At the derived from the RPA on the spins' coupling (on r2SCAN+U's orbitals) level, O₁₃P₃Ti₃ [#11] shows an E_FM − E_AFM for the lowest antiparallel configuration (RPA) of 24 meV per magnetic atom.